Relaxed structures from a DFT study of interstitial Li at the Lomer edge dislocation in Ge (Fd-3m)

They can include metastable forms and reference structures, such as a clean host or a free molecule. Learned potentials proposed many of the starting structures, and made any amorphous part.

The defect in the dipole's cell (Ge560Li, charge +1), relaxed in r2SCAN:
561
Lattice="19.962 -20.1924 -2.0262 19.9653 20.1924 1.9898 0 0 16.0607" pbc="T T T"
Ge 20.052 -18.035 -0.016
Ge 22.156 -16.59 -0.02
Ge 18.18 -16.542 -0.016
Ge 20.487 -12.27 -0.018
Ge 24.498 -12.272 -0.023
Ge 16.584 -12.21 -0.013
Ge 12.657 -12.086 -0.011
Ge 26.568 -10.85 -0.025
Ge 10.644 -10.762 -0.01
Ge 14.66 -10.764 -0.013
Ge 18.557 -10.793 -0.015
Ge 22.497 -10.821 -0.022
Ge 8.648 -6.773 -0.008
Ge 12.641 -6.772 -0.011
Ge 16.515 -6.61 -0.013
Ge 20.388 -6.494 -0.019
Ge 24.417 -6.459 -0.024
Ge 28.546 -6.32 -0.027
Ge 32.671 -6.32 -0.03
Ge 10.643 -5.474 -0.01
Ge 6.784 -5.265 -0.008
Ge 14.505 -5.265 -0.012
Ge 18.35 -5.058 -0.017
Ge 22.328 -5.036 -0.02
Ge 26.391 -4.966 -0.025
Ge 34.825 -4.967 -0.032
Ge 30.608 -4.802 -0.028
Ge 9.399 -1.312 -0.009
Ge 11.89 -1.312 -0.01
Li 30.609 -1.214 -0.03
Ge 5.639 -0.822 -0.004
Ge 15.649 -0.822 -0.015
Ge 1.612 -0.748 -0.002
Ge 19.678 -0.748 -0.017
Ge 23.707 -0.701 -0.021
Ge 37.511 -0.7 -0.035
Ge 27.768 -0.539 -0.024
Ge 33.451 -0.539 -0.032
Ge 19.689 -19.443 1.991
Ge 22.334 -15.157 1.988
Ge 18.357 -15.128 1.994
Ge 20.395 -13.696 1.989
Ge 24.425 -13.739 1.984
Ge 16.517 -13.581 1.994
Ge 10.644 -9.427 1.998
Ge 14.66 -9.425 1.994
Ge 18.556 -9.399 1.992
Ge 22.495 -9.37 1.986
Ge 26.565 -9.348 1.983
Ge 30.608 -9.34 1.98
Ge 8.631 -8.103 2
Ge 12.656 -8.102 1.996
Ge 16.584 -7.98 1.994
Ge 20.484 -7.92 1.989
Ge 24.497 -7.922 1.986
Ge 28.58 -7.834 1.982
Ge 10.644 -4.174 1.998
Ge 6.872 -3.905 2
Ge 14.418 -3.905 1.996
Ge 18.166 -3.641 1.99
Ge 22.145 -3.603 1.987
Ge 26.247 -3.506 1.979
Ge 34.971 -3.506 1.973
Ge 30.609 -3.271 1.994
Ge 8.873 -2.598 1.998
Ge 12.416 -2.6 1.998
Ge 5.195 -2.219 2.003
Ge 16.094 -2.218 1.993
Ge 20.041 -2.154 1.991
Ge 24.057 -2.111 1.99
Ge 37.16 -2.11 1.975
Ge 28.204 -1.966 1.989
Ge 33.013 -1.966 1.983
Ge 8.275 1.97 2.002
Ge 13.014 1.97 1.995
Ge 4.108 2.112 2.006
Ge 17.183 2.113 1.991
Ge 21.202 2.157 1.989
Ge 25.146 2.232 1.998
Ge 36.072 2.233 1.987
Ge 28.837 2.607 1.999
Ge 32.381 2.606 1.998
Ge 10.644 3.239 1.998
Ge 6.304 3.496 2.002
Ge 14.984 3.496 1.995
Ge 19.096 3.603 1.991
Ge 23.072 3.65 1.989
Ge 26.83 3.909 1.982
Ge 34.386 3.909 1.978
Ge 30.609 4.18 1.981
Ge 8.62 7.825 2
Ge 12.672 7.825 1.997
Ge 16.755 7.92 1.994
Ge 20.767 7.922 1.989
Ge 24.669 7.982 1.984
Ge 28.598 8.106 1.982
Ge 10.645 9.332 1.998
Ge 14.684 9.342 1.995
Ge 18.755 9.371 1.992
Ge 22.696 9.401 1.985
Ge 26.593 9.427 1.983
Ge 24.739 13.583 1.984
Ge 16.839 13.733 1.994
Ge 20.866 13.699 1.989
Ge 22.903 15.134 1.987
Ge 18.925 15.157 1.99
Ge 20.05 -18.035 3.999
Ge 22.155 -16.591 3.995
Ge 18.174 -16.548 3.999
Ge 20.487 -12.27 3.998
Ge 24.498 -12.272 3.992
Ge 16.584 -12.211 4.002
Ge 12.657 -12.086 4.004
Ge 26.567 -10.85 3.991
Ge 10.644 -10.762 4.005
Ge 14.66 -10.764 4.002
Ge 18.557 -10.793 4
Ge 22.497 -10.821 3.994
Ge 8.648 -6.773 4.007
Ge 12.641 -6.772 4.004
Ge 16.515 -6.609 4.002
Ge 20.389 -6.493 3.996
Ge 24.421 -6.454 3.992
Ge 28.549 -6.312 3.987
Ge 32.668 -6.312 3.984
Ge 10.643 -5.474 4.006
Ge 6.784 -5.265 4.008
Ge 14.505 -5.265 4.004
Ge 18.351 -5.058 3.999
Ge 22.329 -5.035 3.996
Ge 26.393 -4.958 3.994
Ge 34.823 -4.958 3.987
Ge 30.608 -4.787 4.014
Ge 9.399 -1.311 4.006
Ge 11.89 -1.312 4.005
Ge 5.638 -0.822 4.012
Ge 15.65 -0.822 4
Ge 1.61 -0.747 4.014
Ge 19.68 -0.747 3.998
Ge 23.718 -0.694 3.997
Ge 37.501 -0.693 3.983
Ge 27.82 -0.548 4
Ge 33.399 -0.548 3.993
Ge 7.866 0.555 4.009
Ge 13.422 0.555 4.002
Ge 3.764 0.695 4.013
Ge 17.524 0.696 3.998
Ge 21.562 0.749 3.996
Ge 25.59 0.825 3.997
Ge 35.629 0.826 3.986
Ge 29.363 1.308 3.997
Ge 31.854 1.308 3.996
Ge 10.645 4.775 4.006
Ge 6.436 4.958 4.01
Ge 14.855 4.957 4.003
Ge 18.919 5.036 3.999
Ge 22.897 5.064 3.997
Ge 26.748 5.269 3.992
Ge 34.47 5.269 3.987
Ge 30.61 5.479 3.991
Ge 8.593 6.307 4.007
Ge 12.696 6.307 4.005
Ge 16.827 6.453 4.001
Ge 20.858 6.496 3.998
Ge 24.735 6.612 3.991
Ge 28.611 6.776 3.99
Ge 32.607 6.777 3.986
Ge 14.689 10.845 4.004
Ge 18.759 10.821 4
Ge 22.698 10.795 3.993
Ge 26.594 10.767 3.991
Ge 24.669 12.213 3.992
Ge 16.756 12.27 4.003
Ge 20.768 12.273 3.996
Ge 12.673 12.358 4.006
Ge 19.11 16.59 3.999
Ge 23.088 16.551 3.996
Ge 21.212 18.038 3.996
Ge 19.688 -19.444 6.005
Ge 22.334 -15.157 6.003
Ge 18.356 -15.13 6.006
Ge 20.394 -13.698 6.004
Ge 24.424 -13.739 6
Ge 16.517 -13.582 6.009
Ge 10.644 -9.427 6.013
Ge 14.66 -9.424 6.01
Ge 18.556 -9.399 6.007
Ge 22.496 -9.369 6.001
Ge 26.567 -9.344 5.997
Ge 30.608 -9.336 5.994
Ge 8.631 -8.103 6.015
Ge 12.656 -8.102 6.011
Ge 16.584 -7.98 6.009
Ge 20.484 -7.92 6.005
Ge 24.498 -7.92 6
Ge 28.582 -7.828 5.998
Ge 10.644 -4.174 6.013
Ge 6.872 -3.904 6.015
Ge 14.418 -3.905 6.011
Ge 18.167 -3.641 6.006
Ge 22.148 -3.601 6.003
Ge 26.261 -3.494 6
Ge 34.958 -3.495 5.993
Ge 30.61 -3.227 6.002
Ge 8.873 -2.598 6.013
Ge 12.416 -2.6 6.013
Ge 5.194 -2.219 6.019
Ge 16.094 -2.218 6.008
Ge 20.043 -2.155 6.006
Ge 24.062 -2.112 6.003
Ge 37.154 -2.111 5.989
Ge 28.231 -1.971 6.001
Ge 32.986 -1.971 5.994
Ge 8.275 1.97 6.017
Ge 13.014 1.97 6.01
Ge 4.107 2.112 6.021
Ge 17.183 2.113 6.006
Ge 21.203 2.157 6.004
Ge 25.152 2.224 6.003
Ge 36.066 2.225 5.993
Ge 28.835 2.604 6
Ge 32.382 2.602 5.999
Ge 10.644 3.239 6.013
Ge 6.304 3.496 6.017
Ge 14.984 3.495 6.01
Ge 19.097 3.602 6.006
Ge 23.078 3.645 6.003
Ge 26.831 3.906 5.997
Ge 34.385 3.906 5.994
Ge 30.609 4.175 5.996
Ge 8.62 7.826 6.015
Ge 12.672 7.826 6.012
Ge 16.755 7.92 6.009
Ge 20.767 7.923 6.005
Ge 24.669 7.982 5.999
Ge 28.597 8.105 5.998
Ge 10.645 9.333 6.014
Ge 14.684 9.342 6.012
Ge 18.755 9.37 6.008
Ge 22.696 9.401 6.001
Ge 26.593 9.427 5.999
Ge 24.739 13.583 5.999
Ge 16.835 13.738 6.009
Ge 20.865 13.699 6.005
Ge 22.902 15.134 6.003
Ge 18.924 15.158 6.007
Ge 20.05 -18.035 8.012
Ge 22.155 -16.591 8.009
Ge 18.174 -16.548 8.012
Ge 20.488 -12.27 8.011
Ge 24.499 -12.271 8.007
Ge 16.584 -12.211 8.016
Ge 12.657 -12.086 8.018
Ge 10.644 -10.762 8.021
Ge 14.66 -10.764 8.017
Ge 18.557 -10.793 8.015
Ge 22.498 -10.82 8.008
Ge 26.568 -10.848 8.005
Ge 8.647 -6.773 8.022
Ge 12.641 -6.772 8.019
Ge 16.516 -6.609 8.017
Ge 20.389 -6.493 8.011
Ge 24.422 -6.453 8.007
Ge 28.555 -6.307 8.003
Ge 32.663 -6.307 8.001
Ge 10.643 -5.474 8.021
Ge 6.784 -5.265 8.023
Ge 14.505 -5.265 8.019
Ge 18.351 -5.058 8.014
Ge 22.33 -5.035 8.01
Ge 26.395 -4.959 8.005
Ge 34.821 -4.959 7.999
Ge 30.608 -4.777 8.002
Ge 9.399 -1.311 8.021
Ge 11.89 -1.312 8.02
Ge 5.638 -0.822 8.027
Ge 15.65 -0.821 8.015
Ge 1.609 -0.747 8.028
Ge 19.681 -0.747 8.013
Ge 23.72 -0.693 8.01
Ge 37.498 -0.692 7.995
Ge 27.824 -0.551 8.006
Ge 33.395 -0.55 7.999
Ge 7.866 0.555 8.024
Ge 13.422 0.555 8.017
Ge 3.763 0.694 8.028
Ge 17.525 0.695 8.013
Ge 21.564 0.748 8.01
Ge 25.595 0.824 8.008
Ge 35.623 0.825 7.997
Ge 29.363 1.31 8.003
Ge 31.854 1.31 8.002
Ge 10.645 4.775 8.021
Ge 6.436 4.958 8.025
Ge 14.855 4.957 8.018
Ge 18.919 5.036 8.013
Ge 22.898 5.062 8.01
Ge 26.747 5.268 8.005
Ge 34.471 5.268 8.001
Ge 30.61 5.478 8.002
Ge 8.593 6.307 8.023
Ge 12.696 6.307 8.02
Ge 16.827 6.453 8.017
Ge 20.859 6.495 8.012
Ge 24.735 6.611 8.006
Ge 28.611 6.774 8.004
Ge 32.607 6.775 8.001
Ge 14.687 10.848 8.018
Ge 18.758 10.823 8.015
Ge 22.698 10.795 8.008
Ge 26.594 10.767 8.006
Ge 24.669 12.213 8.007
Ge 16.755 12.272 8.017
Ge 20.768 12.273 8.012
Ge 12.671 12.364 8.021
Ge 19.107 16.592 8.014
Ge 23.087 16.551 8.011
Ge 21.21 18.038 8.011
Ge 19.689 -19.443 10.02
Ge 22.334 -15.157 10.017
Ge 18.357 -15.128 10.018
Ge 20.396 -13.696 10.018
Ge 24.425 -13.738 10.014
Ge 16.517 -13.581 10.024
Ge 10.644 -9.427 10.028
Ge 14.66 -9.424 10.025
Ge 18.556 -9.399 10.022
Ge 22.496 -9.369 10.016
Ge 26.567 -9.344 10.013
Ge 30.608 -9.336 10.01
Ge 8.631 -8.103 10.03
Ge 12.656 -8.102 10.026
Ge 16.584 -7.98 10.024
Ge 20.485 -7.92 10.019
Ge 24.498 -7.92 10.014
Ge 28.581 -7.829 10.008
Ge 10.644 -4.174 10.028
Ge 6.872 -3.904 10.03
Ge 14.418 -3.905 10.026
Ge 18.167 -3.641 10.02
Ge 22.148 -3.601 10.017
Ge 26.261 -3.494 10.011
Ge 34.957 -3.495 10.005
Ge 30.61 -3.227 10.001
Ge 8.873 -2.598 10.028
Ge 12.416 -2.6 10.028
Ge 5.194 -2.219 10.034
Ge 16.094 -2.218 10.023
Ge 20.043 -2.155 10.02
Ge 24.062 -2.112 10.016
Ge 37.154 -2.111 10.001
Ge 28.231 -1.971 10.01
Ge 32.986 -1.971 10.003
Ge 8.275 1.97 10.032
Ge 13.014 1.97 10.025
Ge 4.107 2.112 10.036
Ge 17.183 2.113 10.021
Ge 21.203 2.157 10.017
Ge 25.152 2.224 10.012
Ge 36.066 2.225 10.002
Ge 28.835 2.604 10.006
Ge 32.382 2.602 10.005
Ge 10.644 3.239 10.028
Ge 6.304 3.496 10.032
Ge 14.984 3.495 10.025
Ge 19.097 3.602 10.021
Ge 23.078 3.644 10.017
Ge 26.831 3.906 10.011
Ge 34.385 3.906 10.008
Ge 30.609 4.175 10.009
Ge 8.62 7.827 10.03
Ge 12.672 7.827 10.027
Ge 16.754 7.921 10.024
Ge 20.766 7.923 10.018
Ge 24.669 7.982 10.014
Ge 28.597 8.105 10.011
Ge 10.645 9.334 10.028
Ge 14.684 9.344 10.025
Ge 18.755 9.371 10.022
Ge 22.696 9.401 10.016
Ge 26.593 9.427 10.013
Ge 24.739 13.584 10.014
Ge 16.834 13.739 10.024
Ge 20.864 13.7 10.02
Ge 22.902 15.134 10.017
Ge 18.923 15.158 10.021
Ge 20.052 -18.035 12.027
Ge 22.156 -16.59 12.024
Ge 18.18 -16.542 12.026
Ge 20.487 -12.27 12.027
Ge 24.498 -12.272 12.022
Ge 16.584 -12.21 12.031
Ge 12.657 -12.086 12.033
Ge 26.568 -10.85 12.019
Ge 10.644 -10.762 12.036
Ge 14.66 -10.764 12.032
Ge 18.557 -10.793 12.03
Ge 22.497 -10.821 12.023
Ge 8.648 -6.773 12.038
Ge 12.641 -6.772 12.034
Ge 16.515 -6.609 12.032
Ge 20.389 -6.493 12.026
Ge 24.421 -6.454 12.022
Ge 28.549 -6.312 12.019
Ge 32.669 -6.313 12.017
Ge 10.643 -5.474 12.036
Ge 6.784 -5.265 12.038
Ge 14.505 -5.265 12.034
Ge 18.351 -5.058 12.028
Ge 22.329 -5.035 12.024
Ge 26.393 -4.958 12.017
Ge 34.823 -4.958 12.01
Ge 30.608 -4.789 11.987
Ge 9.399 -1.311 12.036
Ge 11.89 -1.312 12.035
Ge 5.639 -0.822 12.041
Ge 15.65 -0.822 12.03
Ge 1.61 -0.747 12.043
Ge 19.68 -0.747 12.027
Ge 23.717 -0.694 12.022
Ge 37.501 -0.693 12.007
Ge 27.82 -0.548 12.013
Ge 33.399 -0.548 12.005
Ge 7.866 0.555 12.039
Ge 13.422 0.555 12.032
Ge 3.764 0.695 12.043
Ge 17.524 0.696 12.028
Ge 21.562 0.749 12.024
Ge 25.59 0.825 12.019
Ge 35.629 0.826 12.008
Ge 29.363 1.308 12.008
Ge 31.854 1.307 12.008
Ge 10.645 4.775 12.036
Ge 6.436 4.958 12.039
Ge 14.855 4.957 12.032
Ge 18.919 5.037 12.028
Ge 22.897 5.064 12.022
Ge 26.748 5.269 12.018
Ge 34.47 5.268 12.014
Ge 30.61 5.479 12.014
Ge 8.593 6.307 12.037
Ge 12.696 6.307 12.034
Ge 16.826 6.454 12.031
Ge 20.858 6.496 12.026
Ge 24.735 6.612 12.022
Ge 28.611 6.776 12.019
Ge 32.607 6.777 12.016
Ge 14.687 10.848 12.033
Ge 18.758 10.823 12.03
Ge 22.697 10.795 12.023
Ge 26.594 10.767 12.021
Ge 24.669 12.213 12.022
Ge 16.755 12.272 12.031
Ge 20.768 12.273 12.026
Ge 12.672 12.364 12.032
Ge 19.107 16.592 12.028
Ge 23.087 16.551 12.026
Ge 21.21 18.038 12.025
Ge 19.694 -19.441 14.036
Ge 22.334 -15.157 14.033
Ge 18.357 -15.128 14.036
Ge 20.396 -13.696 14.034
Ge 24.425 -13.739 14.029
Ge 16.518 -13.58 14.039
Ge 10.644 -9.426 14.043
Ge 14.66 -9.424 14.04
Ge 18.556 -9.399 14.038
Ge 22.495 -9.37 14.031
Ge 26.565 -9.347 14.027
Ge 30.608 -9.34 14.024
Ge 8.631 -8.103 14.045
Ge 12.656 -8.102 14.042
Ge 16.584 -7.979 14.039
Ge 20.485 -7.92 14.034
Ge 24.497 -7.922 14.028
Ge 28.58 -7.834 14.024
Ge 10.644 -4.174 14.043
Ge 6.872 -3.905 14.045
Ge 14.418 -3.905 14.042
Ge 18.166 -3.641 14.036
Ge 22.144 -3.603 14.032
Ge 26.247 -3.505 14.031
Ge 34.971 -3.505 14.025
Ge 30.609 -3.274 14.009
Ge 8.873 -2.598 14.044
Ge 12.416 -2.6 14.043
Ge 5.195 -2.219 14.049
Ge 16.094 -2.218 14.038
Ge 20.041 -2.154 14.035
Ge 24.057 -2.111 14.029
Ge 37.16 -2.11 14.015
Ge 28.205 -1.966 14.022
Ge 33.011 -1.967 14.015
Ge 8.275 1.97 14.047
Ge 13.014 1.97 14.04
Ge 17.183 2.113 14.036
Ge 21.202 2.157 14.031
Ge 25.146 2.232 14.018
Ge 36.072 2.233 14.007
Ge 28.837 2.607 14.006
Ge 32.381 2.605 14.005
Ge 10.644 3.239 14.043
Ge 6.305 3.496 14.047
Ge 14.984 3.496 14.04
Ge 19.096 3.603 14.036
Ge 23.072 3.65 14.031
Ge 26.83 3.909 14.027
Ge 34.386 3.909 14.024
Ge 30.609 4.18 14.024
Ge 8.62 7.826 14.045
Ge 12.672 7.825 14.042
Ge 16.755 7.92 14.039
Ge 20.767 7.922 14.033
Ge 24.668 7.982 14.029
Ge 28.598 8.106 14.027
Ge 10.645 9.333 14.042
Ge 14.684 9.342 14.04
Ge 18.755 9.37 14.037
Ge 22.695 9.401 14.031
Ge 26.593 9.427 14.029
Ge 24.739 13.583 14.029
Ge 16.835 13.738 14.039
Ge 20.865 13.699 14.035
Ge 22.902 15.134 14.032
Ge 18.924 15.158 14.035
Ge 4.108 2.112 14.051
Ge 13.421 0.556 16.047
Ge 17.523 0.696 16.044
Ge 21.558 0.751 16.04
Ge 25.55 0.851 16.038
Ge 35.668 0.852 16.027
Ge 29.338 1.338 16.033
Ge 31.88 1.338 16.032
Ge 14.855 4.957 16.048
Ge 18.919 5.036 16.043
Ge 22.897 5.064 16.04
Ge 26.747 5.27 16.035
Ge 34.47 5.27 16.031
Ge 30.61 5.479 16.033
Ge 12.696 6.307 16.05
Ge 16.827 6.453 16.046
Ge 20.857 6.497 16.042
Ge 24.734 6.612 16.037
Ge 28.612 6.776 16.035
Ge 32.607 6.777 16.031
Ge 14.689 10.845 16.048
Ge 18.759 10.821 16.045
Ge 22.698 10.795 16.039
Ge 26.594 10.767 16.036
Ge 24.669 12.213 16.037
Ge 16.756 12.27 16.045
Ge 20.768 12.273 16.041
Ge 12.673 12.358 16.048
Ge 19.11 16.589 16.044
Ge 23.088 16.551 16.041
Ge 21.212 18.038 16.041
Ge 7.866 0.555 16.055
Ge 3.765 0.695 16.058
Ge 10.645 4.775 16.051
Ge 6.436 4.957 16.055
Ge 8.593 6.307 16.052
